Calculated properties

compound  symmetry  functional  result
Nb₅VMo₄  P4/mmm  r²SCAN  mean Bader charge on niobium atoms 0.45 e; mean Bader charge on vanadium atoms 0.17 e; mean Bader charge on molybdenum atoms -0.60 e
TbCo₂Ge₂  I4/mmm  r²SCAN  mean Bader charge on terbium atoms 1.62 e; mean Bader charge on cobalt atoms -0.28 e; mean Bader charge on germanium atoms -0.53 e
Y₄Cu₅Zn₃  Pm  r²SCAN  mean Bader charge on yttrium atoms 1.62 e; mean Bader charge on copper atoms -0.91 e; mean Bader charge on zinc atoms -0.64 e
TiNb₂B₂  P4/mbm  r²SCAN  mean Bader charge on titanium atoms 1.11 e; mean Bader charge on niobium atoms 0.84 e; mean Bader charge on boron atoms -1.39 e
Rb4KCu3F12  I4/mmm  r²SCAN  mean Bader charge on rubidium atoms 0.91 e; mean Bader charge on potassium atoms 0.88 e; mean Bader charge on copper atoms 1.52 e; mean Bader charge on fluorine atoms -0.76 e
Hf₂PdZn₃  P6/mmm  r²SCAN  mean Bader charge on hafnium atoms 1.45 e; mean Bader charge on palladium atoms -1.24 e; mean Bader charge on zinc atoms -0.55 e
LaZn₂  Imma  r²SCAN  mean Bader charge on lanthanum atoms 1.29 e; mean Bader charge on zinc atoms -0.65 e
RhPt4Cu7  P-3m1  r²SCAN  mean Bader charge on rhodium atoms -0.20 e; mean Bader charge on platinum atoms -0.33 e; mean Bader charge on copper atoms 0.22 e
BaFe4B4  P42/n  r²SCAN  mean Bader charge on barium atoms 1.17 e; mean Bader charge on iron atoms 0.37 e; mean Bader charge on boron atoms -0.67 e
CaCu₄Al  Cmmm  r²SCAN  mean Bader charge on calcium atoms 1.38 e; mean Bader charge on copper atoms -0.66 e; mean Bader charge on aluminum atoms 1.24 e
Fe3Ni3Pt2  Pmmm  r²SCAN  mean Bader charge on iron atoms 0.63 e; mean Bader charge on nickel atoms 0.04 e; mean Bader charge on platinum atoms -1.01 e
HfReSi₂  Pbam  r²SCAN  mean Bader charge on hafnium atoms 1.62 e; mean Bader charge on rhenium atoms -0.93 e; mean Bader charge on silicon atoms -0.34 e